First-principles data

Q: What does r2SCAN+rVV10 give for NaSbSe₂ (C2/c, #15)?
A: The crystallographic density Dx is 4.76 g/cm³, the energy relative to the most stable decomposition products is -55 meV per atom and the cohesive energy per atom is 3.08 eV atom⁻¹.
Experiment gives NaSbSe2 (β, NaCl type, high-temperature modification, Fm-3m) a density of 4.73 g/cm³ (X-ray density).

Q: What does r2SCAN+rVV10 give for LiTl₃Br₆ (Fm3̄m, #225)?
A: The crystallographic density Dx is 6.00 g/cm³, the energy relative to the most stable decomposition products is 44 meV per atom and the cohesive energy per atom is 2.68 eV atom⁻¹.

Q: What does r2SCAN+U give for Ti4O5 (I4/m)?
A: The crystallographic density Dx is 4.74 g/cm³ and the energy relative to the most stable decomposition products is 10 meV per atom.

Q: What does r2SCAN+rVV10 give for AgCuV2Se4 (I-4)?
A: The crystallographic density Dx is 5.30 g/cm³, the energy relative to the most stable decomposition products is 188 meV per atom and the cohesive energy per atom is 4.03 eV atom⁻¹.

Task: estimate the r2SCAN+rVV10 result for TlPaS3 (Pm-3m).
Answer: crystallographic density Dx 6.22 g/cm³, energy relative to the most stable decomposition products 25 meV per atom and cohesive energy per atom 5.05 eV atom⁻¹

Q: What does DFT (PBE) give for SrPd₂Be₂ (Fddd, #70)?
A: The crystallographic density Dx is 5.90 g/cm³, the energy relative to the most stable decomposition products is 69 meV per atom, the cohesive energy per atom is 3.74 eV atom⁻¹ and the D(EF) is 0.28 per eV per atom.

Task: estimate the r2SCAN+U result for Ba₅Co₅O₁₄ (C2, #5).
Answer: crystallographic density Dx 6.06 g/cm³ and energy relative to the most stable decomposition products 1 meV per atom

Q: What does DFT (PBE) give for CrO(OH) (P2₁3, #198)?
A: The crystallographic density Dx is 4.64 g/cm³, the energy relative to the most stable decomposition products is 119 meV per atom and the cohesive energy per atom is 4.67 eV atom⁻¹.
Measurements on CrO(OH) (bracewellite, Pnma) find a density of 4.286 g/cm³ (X-ray density).

Q: What does DFT (r2SCAN) give for Ba2FeWO6 (Fm-3m)?
A: The crystallographic density Dx is 7.64 g/cm³, the energy relative to the most stable decomposition products is -2 meV per atom, the cohesive energy per atom is 6.04 eV atom⁻¹ and the D(EF) is 0.22 per eV per atom.

Task: estimate the DFT (r2SCAN) result for K₂ZnSi (Cmcm, #63).
Answer: crystallographic density Dx 2.33 g/cm³, energy relative to the most stable decomposition products 0 meV per atom and cohesive energy per atom 2.06 eV atom⁻¹

Task: estimate the r2SCAN+rVV10 result for SrEuS₂ (R3̄m, #166).
Answer: crystallographic density Dx 4.82 g/cm³, energy relative to the most stable decomposition products 15 meV per atom, cohesive energy per atom 5.10 eV atom⁻¹ and D(EF) 0.27 per eV per atom

Task: estimate the DFT (r2SCAN) result for Mn3Si (I4/mmm).
Answer: crystallographic density Dx 6.66 g/cm³, energy relative to the most stable decomposition products -31 meV per atom, cohesive energy per atom 3.87 eV atom⁻¹ and D(EF) 0.40 per eV per atom
As measured, Mn3Si (cubic, Fm-3m) has a density of 6.6 g/cm³ (theoretical density).

Task: estimate the r2SCAN+rVV10 result for SrCa₄Sb₄ (Cmce, #64).
Answer: crystallographic density Dx 4.31 g/cm³ and cohesive energy per atom 3.62 eV atom⁻¹

Task: estimate the DFT (r2SCAN) result for YbHF (P4/nmm, #129).
Answer: crystallographic density Dx 8.33 g/cm³, energy relative to the most stable decomposition products 69 meV per atom and cohesive energy per atom 4.04 eV atom⁻¹

Q: What does DFT (PBE) give for Cs2AgVTe4 (Fddd)?
A: The crystallographic density Dx is 4.68 g/cm³, the energy relative to the most stable decomposition products is -43 meV per atom and the cohesive energy per atom is 3.00 eV atom⁻¹.

Task: estimate the r2SCAN+rVV10 result for Cs2RbAlCl6 (C2/m) (no spin).
Answer: crystallographic density Dx 3.19 g/cm³ and cohesive energy per atom 3.60 eV atom⁻¹